At the LDA level, a neutral oxygen interstitial in MgZn5O6 in #115 (48-atom cell, chemical potentials of the pure elements) (remark: doubtful: it includes the strain energy of another functional's geometry) shows a formation energy of 1.10 eV. According to OFR2, MgLa2P2 in #127 has a density of states within about 0.2 eV of the Fermi level of 0.193 states/eV per atom.